Simulation summary

zincblende BN, C<sub>N</sub>–V<sub>B</sub>, trigonal C_3v center, charge q = 0 | r2SCAN | average C–B bond length over 3 bonds to the defect C: 1.550 angstrom | total magnetic moment (spin contribution): 2 μB